Calculated properties

Cu substituting on the Si sublattice at the symmetric Σ9 (221)[1-10] tilt grain boundary in C1 (fluorite) CoSi₂, Si substitutional site, 3.6 Å off the boundary plane, 1 solute/1.27 nm²; r2SCAN (remark: not checked against measurements); solute binding energy relative to a substitutional site in bulk CoSi₂, negative if bound -0.15 eV